DFT results

Task: estimate the r²SCAN+SOC result for Zr2Ag2Tl3Sn [Fmmm] (remark: doubtful: it includes the strain energy of another functional's geometry).
Answer: formation energy per atom -0.12 eV atom⁻¹

Q: What does PET-MAD-S 1.6+D3(BJ) (machine-learned potential) give for C10H7N3 [P-1]?
A: The formation energy per atom is 0.00 eV atom⁻¹.

Task: estimate the r2SCAN result for Ga5Sn2 [C2/m].
Answer: formation energy per atom 0.18 eV atom⁻¹

Q: What does LDA give for MnAu2In [Pmmm]?
A: The formation energy per atom is 0.04 eV atom⁻¹.

Task: estimate the PBEsol result for Cr6SnP [Pm-3].
Answer: formation energy per atom -0.06 eV atom⁻¹

Task: estimate the PBEsol result for Pt2NiAl4 [R-3m].
Answer: formation energy per atom -0.88 eV atom⁻¹

Task: estimate the PBEsol result for CaMg3Ge8O20 [Pm].
Answer: formation energy per atom -2.08 eV atom⁻¹

Q: What does PBEsol give for Pb2SSe [P4/mmm]?
A: The formation energy per atom is -0.53 eV atom⁻¹.

Q: What does r2SCAN give for LiHg2TlTe4 [Ama2] (remark: doubtful: it includes the strain energy of another functional's geometry)?
A: The formation energy per atom is -0.39 eV atom⁻¹.

Task: estimate the mBEEF result for CsBi2NbSe6 [C2/m] (remark: doubtful: it includes the strain energy of another functional's geometry).
Answer: formation energy per atom -0.60 eV atom⁻¹

Q: What does PBEsol give for Cd5Hg2Se2Te5 [R3m]?
A: The formation energy per atom is -0.34 eV atom⁻¹.

Task: estimate the PET-OMat-S (machine-learned potential) result for In2B3As3Sb2 [Imm2].
Answer: formation energy per atom 0.27 eV atom⁻¹